First-principles data

a bilayer of SnSSe (S-Sn-Se from the bottom) on ZrS2 in AbC BaC stacking (sites lettered from the bottom, anions in capitals, strained to a common lattice) was studied in r2SCAN+rVV10 (remark: not checked against measurements), where its energy relative to AbC AcB stacking equals 9.57 meV per unit cell, its interlayer spacing between the facing atomic planes equals 3.083 Å, its electrostatic potential step (vacuum above minus below) equals 273.4 mV, its interlayer shear mode of rigid layers equals 15.2 cm-1, its interlayer breathing mode of rigid layers equals 33.1 cm-1 and its electron transfer from the lower layer to the upper equals 1.12 ×10¹² cm⁻².

an antiparallel bilayer of CdI2-type ZnCl2 on PtS2 with its upper layer shifted 5/12 of the cell's long diagonal from AbC CbA stacking (sites lettered from the bottom, anions in capitals, strained to a common lattice, AbC AcB is at 1/3) was studied in r2SCAN+rVV10 (remark: not checked against measurements), where its energy relative to AbC AcB stacking equals 7.12 meV per unit cell, its interlayer spacing between the facing atomic planes equals 3.163 Å and its electrostatic potential step (vacuum above minus below) equals 158.2 mV.

an antiparallel bilayer of CdI2-type ZnBr2 on PtSe2 in AbC CbA stacking (sites lettered from the bottom, anions in capitals, strained to a common lattice) was studied in HSE06-D3(BJ) on r2SCAN+rVV10 geometries (remark: not checked against measurements; sensitive to the layer spacing, which this method didn't relax), where its energy relative to AbC AcB stacking equals 96.15 meV per unit cell.